{"formula": "hexagonal Al1 Sc2", "sg": "P63/mmc, #194", "case": "scandium atoms randomly occupying aluminum lattice sites, c = 5.9/100 per lattice site, or 18% relative to Al sites only, static ions, directional average", "xc": "r2SCAN + Kubo-Greenwood on PBEsol geometries", "residual electrical resistivity [micro-ohm cm]": 168, "ρ_res/c (c = defect concentration) [μΩ cm per % of sites]": 29}
{"formula": "amorphous indium gallium oxide with an atomic In:Ga ratio of 2:1", "case": "O atom (bonded to 4 In; 2.96 Å from the defect) at an O vacancy holding two H (charge +2; as one H on metal and a hydroxyl; the missing O was bonded to 1 In and 2 Ga; nearest metals Ga at 2.0 Å, Ga at 2.1 Å, In at 2.4 Å, In at 3.0 Å and Ga at 3.7 Å)", "xc": "HSE06 on r2SCAN geometries", "remark": "such values missed their lab check; a learned potential made the glass", "electric quadrupole coupling constant C_Q of the O-17 nucleus [MHz]": 2.16}
{"formula": "Be-Ge co-doped h-BN-like GaN (4.17% Be, 4.17% Ge of cation sites), constrained to be planar", "case": "fully relaxed Ga44Be2Ge2N48 supercell, one special quasi-random structure", "xc": "r2SCAN+rVV10", "remark": "not checked against measurements", "unit-cell dimension a [angstrom]": 3.275, "cell length c [angstrom]": 4.734}
{"formula": "bare Mo(110)", "case": "band of the Ti-Cl stretch of Cl bonded to Mo and Ti (one mode per cell) at the reacting site before the step TiCl3* → TiCl2* + Cl* (earlier: TiCl4 dissociates at its bond to Cl), 1.1 nm² cell", "xc": "PBEsol", "average interatomic distance in the bonds that stretch [angstrom]": 2.309}
{"formula": "bilayer of BiTeBr (Te-Bi-Br from the bottom) on BiTeBr (Br-Bi-Te from the bottom) in AcB CaB stacking", "case": "bottom-up stacking notation, uppercase anions", "xc": "LDA", "remark": "not checked against measurements", "calculated E_gap [eV]": 1.07}
{"formula": "amorphous multicomponent oxide with In, Ga and Zn cations in a mole ratio of 5:1:6", "case": "Zn atom (bonded to 4 O; to 5 O without the defect; 3.22 Å from the defect) at an O vacancy holding two H (charge +2; as one H on metal and a hydroxyl; the missing O was bonded to 1 In and 2 Zn; nearest metals Zn at 1.9 Å, Zn at 2.0 Å, In at 2.2 Å, Zn at 2.7 Å and Zn at 3.1 Å)", "xc": "HSE06 on r2SCAN geometries", "remark": "such values missed their lab check; a learned potential made the glass", "⁶⁷Zn C_Q [MHz]": -18.1}
{"formula": "Co substitution for W at the (112)[1-10] symmetric tilt GB in C11b-type WSi2", "case": "substituted for W where the boundary is most open, one solute atom per 0.82 nm² of grain boundary", "xc": "r2SCAN", "remark": "not checked against measurements", "segregation energy from substitutional solution in the WSi2 bulk (negative when the solute is bound) [eV]": 0.15}
{"formula": "cubic N1 Zr1", "sg": "Fm-3m, #225", "case": "Rh_{N}", "xc": "r2SCAN", "Rh Bader charge [e]": -1.81, "atomic magnetic moment of rhodium [Bohr magnetons]": 0, "trace of the relaxation volume tensor [Å³]": 14.8, "nearest Rh–Zr separation [angstrom]": 2.47}
{"formula": "amorphous multicomponent oxide with In, Ga and Zn cations in a mole ratio of 3:2:1", "case": "O atom (bonded to 3 In and 1 Zn; 3.59 Å from the defect) at an O vacancy holding one H (charge -1; as H on metal; the missing O was bonded to 1 In, 2 Ga and 1 Zn; nearest metals Ga at 1.8 Å, In at 1.9 Å, Ga at 2.3 Å, Zn at 2.3 Å and Ga at 3.5 Å)", "xc": "HSE06 on r2SCAN geometries", "remark": "such values missed their lab check; a learned potential made the glass; metals trap two of the electrons, and in HSE06 such forms are almost never as stable as charge +1", "electric quadrupole coupling constant C_Q of the O-17 nucleus [MHz]": 2.58}
{"formula": "Ru(0001), with a quarter layer of O in hcp hollows (2×2)", "case": "band of the antisymmetric deformation of CH3 bonded to C (2 modes per cell) at the reacting site after the step Pt(MeCp)Me3 → Pt(MeCp)Me2* + Me*, 1.0 nm² cell", "xc": "rev-vdW-DF2", "remark": "such values missed their lab check in r2SCAN+rVV10; the product may have lower forms", "ω_harm (intensity-weighted mean) [cm^-1]": 1433}
{"formula": "the reaction Al(C2H5)Cl* → Al(C2H5)* + Cl* on Al-terminated D023-ZrAl3(110)", "xc": "harmonic transition-state theory on rev-vdW-DF2", "remark": "this method missed its lab check on barriers", "log10 of the forward rate constant in s⁻¹ at 200 °C": 11.4, "log10 of the forward rate constant in s⁻¹ at 300 °C": 11.6, "log10 of the forward rate constant in s⁻¹ at 400 °C": 11.8, "log10 of the backward rate constant in site⁻¹ s⁻¹ at 300 °C and unit coverages": 11.2}
{"formula": "Aurivillius-phase SrBi2Ta2O9", "sg": "Cmc21, #36", "case": "Co_{i}, chemical potentials referenced to the elemental phases", "xc": "HSE06", "remark": "a lower state may be missing; a hybrid suits this metal reservoir poorly; not checked against measurements", "formation energy for E_F in the middle of the band gap [eV]": -0.45, "thermodynamically stable charge state at E_F = E_VBM + E_g/2 [e]": 2, "defect formation energy ΔH_D,q (q = +4, E_F = E_V) [eV]": -6.91, "defect formation energy ΔH_D,q (q = +3, E_F = E_V) [eV]": -5.93, "defect formation energy ΔH_D,q (q = +2, E_F = E_V) [eV]": -4.20, "defect formation energy ΔH_D,q (q = +1, E_F = E_V) [eV]": -1.39}